Computed values

CsCl-type LiHg, r²SCAN geometry by HSE06 + Boltzmann transport with a constant mean free path (remark: the same calculation in r2SCAN missed its lab check) → Hall carrier density at 295 K from the absolute value of the average Hall coefficient 11.0 ×10²² cm⁻³, Hall mobility per nm of mean free path at 295 K 0.623 cm²/Vs